Calculated properties

r2SCAN meta-GGA gives MgYPtGe2 [I-4m2] a B0 of 107 GPa.
evGW0@r2SCAN predicts that Sc2SiGeO7 [Cm] has a calculated band-gap energy of 7.94 eV.
r2SCAN meta-GGA predicts that TiAu5 [Cmmm] (P = 15 GPa) has a unit-cell edge length a of 4.079 angstrom, a cell length b of 12.11 angstrom, a cell parameter along the c axis of 3.881 angstrom, a ρ of 17.89 g/cc, a nearest-neighbor distance averaged over all atoms of 2.766 angstrom and a shortest Ti–neighbor distance in the first coordination shell of 2.763 angstrom.
SCAN predicts that Mg2Y6Ga3Si [I4mm] has a calculated band-gap energy of 0.00 eV.
PET-OMat-S (machine-learned potential) predicts that LuNbSi [P4/nmm] (on the lattice of YNbSi) (remark: without LO-TO splitting) has an ω_max(Γ) of 286 1/cm.
GGA-PBEsol gives MgSc2Zn [P4mm] a room-temperature resistivity of 42.5 uOhm cm.
SevenNet-l3i5 (machine-learned potential) predicts that BaMg2As2O8 [R-3] (remark: without LO-TO splitting) has an ω_max(Γ) of 863 1/cm.
GFN1-xTB (tight binding) predicts that InAl5As3P3 [P3m1] (ε_biax = -1% in the (0001) plane) (remark: without LO-TO splitting) has an ω_max(Γ) of 431 1/cm.
HSE06 hybrid DFT predicts that Cs2AuCl [Cmcm] (+2.4% biaxial strain in the (001) plane) has a calculated band-gap energy of 0.90 eV.
r2SCAN meta-GGA gives MoIrAl [Imma] a unit-cell edge length a of 4.599 angstrom, a cell length b of 5.106 angstrom, a cell parameter along the c axis of 7.487 angstrom, a ρ of 11.91 g/cc and a nearest-neighbor distance averaged over all atoms of 2.495 angstrom.
PET-OMAD-S (machine-learned potential) predicts that Li2Mg2AsP [P-4m2] (superlattice with a 1 + 1 repeat) has a volume per atom of 18.5 Å³ per atom.
r2SCAN0+SOC gives BaScO2F [P4/mmm] a calculated minimum direct energy gap of 6.327 eV.
GGA-PBEsol gives ScPS2 [Cm] a volume per atom of 22.4 Å³ per atom.
TPSS gives Co2Pt2CuAl [P4mm] a magnetization M of 0.56 Bohr magnetons per atom.
r2SCAN meta-GGA gives Ca3PF3 [P21/m] (remark: without LO-TO splitting) an ω_max(Γ) of 485 1/cm.
GGA-PBEsol predicts that aluminum monoxycarbide [I-42d] has a calculated band-gap energy of 1.78 eV.
GGA-PBEsol predicts that BaYF5 [P4/mmm] (biaxially strained by -2.25% in the (001) plane, cell otherwise fixed) has an energy relative to the unstrained structure of 11.65 meV atom⁻¹ and a mean in-plane stress (negative in compression) of -6.329 GPa.
CAM-B3LYP gives GaAlN2 [R-3m] (P = 9 GPa) a calculated band-gap energy of 7.10 eV.
GGA-PBEsol gives Ta2V2CN3 [P3m1] (remark: without LO-TO splitting) an ω_max(Γ) of 713 1/cm.
DFT-LDA gives beryllium telluride [P42/mnm] (P = 4 GPa) a volume per atom of 21.2 Å³ per atom.
optB86b-vdW gives V4MoAl [P4/mmm] a mean density of states in a window of roughly ±0.4 eV centred on EF of 0.991 states/eV per atom.
GGA-PBEsol predicts that NaRhF6 [R-3] has an elastic constant C13 of 5.98 GPa, an elastic constant C33 of 18.41 GPa, an elastic constant C44 of 11.13 GPa, a largest local spin magnetic moment μ_spin of 1.033 μB, a Voigt-Reuss-Hill Poisson ratio ν_VRH of 0.116 and a longitudinal wave speed cL in a polycrystal of 2.024 km s⁻¹.
GAM predicts that B3N2P [I-4m2] has a volume per atom of 7.7 Å³ per atom.
r2SCAN meta-GGA predicts that ScLi2Sb [P4/mmm] (using the ScAg2Sb cell parameters) has a calculated band-gap energy of 0.00 eV.